First-principles data

| crystal | space group | system | method | remark | result |
|---|---|---|---|---|---|
| ordered Hf0.5Zr0.5O2 | P2_1, monoclinic | Pt at the Zr position, an ordered alloy | hybrid DFT (HSE06) | - | distance from the Pt atom to its nearest neighbour, O (charge +3) 1.90 Å; displacement of the Pt atom from the lattice site (charge +3) 0.33 Å; distance from the Pt atom to its nearest neighbour, O (charge +1) 1.91 Å; displacement of the Pt atom from the lattice site (charge +1) 0.36 Å; distance from the Pt atom to its nearest neighbour, O (charge 0) 1.99 Å; displacement of the Pt atom from the lattice site (charge 0) 0.36 Å |
| a-InGaZnO (In:Ga:Zn = 2:1:2) | - | O atom (bonded to 2 Ga and 2 Zn; 3.43 Å from the defect) at an O vacancy with one H 3.5 Å away (charge -1; as H on metal; the missing O was bonded to 2 In and 1 Zn; the metals nearest to the vacant site are In at 1.6 Å, Zn at 1.7 Å, Zn at 1.8 Å, In at 3.6 Å and Zn at 4.0 Å) | DFT (r2SCAN) | such values missed their lab check; a learned potential made the glass; metals trap two of the electrons, and in HSE06 such forms are almost never as stable as charge +1 | quadrupole coupling C_Q of ¹⁷O 1.88 MHz; field-gradient asymmetry η 0.08 |
| Ir(111), with a quarter layer of O in fcc hollows (2×2) | - | Cl atom (bonded to Si, and to Ir of the surface) of intact adsorbed SiCl2, coverage 0.98 per nm² | PBEsol ΔSCF on r2SCAN+rVV10 geometries | not checked against measurements; a bond of the surface opens | core-level Cl 2p3/2 binding-energy shift (relative to Cl bonded to Si in gaseous SiCl2, after adding the adsorbate-free surface's work function) -1.67 eV |
| amorphous SiO2 with a surface OH density of 4.1 nm⁻² | - | band of the rock of CH3 bonded to Si (the highest in wavenumber of 3 such; 2 modes per cell) at the reacting site after the step O-H* + SiMe3(NEt2) → O-SiMe2(NEt2)* + CH4, 1.5 nm² cell | r2SCAN+rVV10 | such values missed their lab check in r2SCAN+rVV10; one small patch, and a learned potential made the glass; the product may have lower forms | harmonic wavenumber of the band's lowest mode 833 cm-1; harmonic wavenumber of the band's highest mode 853 cm-1; harmonic wavenumber (as seen by a field normal to the surface) 848 cm-1; harmonic wavenumber (as seen by a field parallel to the surface) 835 cm-1 |
| a shorted capacitor of wurtzite Al0.67Sc0.33N (0001) between Pt(111) electrodes | - | 8 cation planes thick, ordered alloy with zigzag chains of the rarer cation, fcc Pt strained to fit the film, abrupt single-domain model, polarized from bottom to top, with one N vacancy in the layer of cation plane 5 from the bottom, one per 55 Å², neutral cell, planes counted from the interface that the polarization points away from | r2SCAN+rVV10 | not checked against measurements | density of states at the Fermi level in cation plane 1 0.020 per eV per cation; density of states at the Fermi level in cation plane 2 0.0033 per eV per cation; density of states at the Fermi level in cation plane 3 0.00038 per eV per cation; density of states at the Fermi level in cation plane 4 9.1e-05 per eV per cation; density of states at the Fermi level in cation plane 5 0.00022 per eV per cation; density of states at the Fermi level in cation plane 6 0.00052 per eV per cation |
| adsorbate-free Ge(100) reconstructed p(2×2) with buckled dimers | - | reaction SiH(NMe2)3 → SiH(NMe2)2* + NMe2* (dissociative adsorption), 1.28 nm² cell | rev-vdW-DF2//r2SCAN+rVV10 | r2SCAN+rVV10 missed its lab check on barriers; a higher saddle may lie on the way | activation barrier (from the adsorbed state) 0.97 eV; transition-state energy (relative to the separated reactants) -0.26 eV; reverse barrier 0.69 eV; overall barrier (largest rise from any state to a later one) 0.97 eV |
| Si–Si bond rupture on H₂O attack in aqueous medium (silicon represented by the cluster Si(OH)3–SiF3) | - | 3 further explicit waters, in pure water, associative path | PBE0-D3(BJ)/SMD//B3LYP-D4 | this method missed its lab check | Gibbs energy barrier at 25 °C (largest rise from the reactants or any minimum reached first) 58.8 kJ/mol; log10 of the Eyring rate per bond in s⁻¹ (25 °C, in pure water) 2.5 |
| initially bare monoclinic ZrO2(-111), then modified (O replaced by 2 Cl: 3.0 per nm²) | - | recoil ejection of ZrCl from the surface, kick along the outward normal to the group ZrCl as a whole with ligands that it shared with its neighbours, which has 4 Zr-O, 1 Zr-Cl and 1 Cl-Zr bonds to the surface and whose Zr lies 2.35 Å below the highest atom, 1.33 nm² cell at 0 K, one trajectory after a recoil of 21.91 eV, the departing fragment being the kicked atoms with any ligands that hung on them, less any that have broken away | r2SCAN molecular dynamics | - | magnetic moment within the departing fragment's atomic spheres (at 9.17 fs) 0.00 μB; magnetic moment within the departing fragment's atomic spheres (at 19.05 fs) 0.00 μB; magnetic moment within the departing fragment's atomic spheres (at 29.54 fs) 0.00 μB; magnetic moment within the departing fragment's atomic spheres (at 40.68 fs) 0.00 μB; magnetic moment within the departing fragment's atomic spheres (at 54.04 fs) 0.00 μB; magnetic moment within the departing fragment's atomic spheres (at 70.72 fs) 0.00 μB |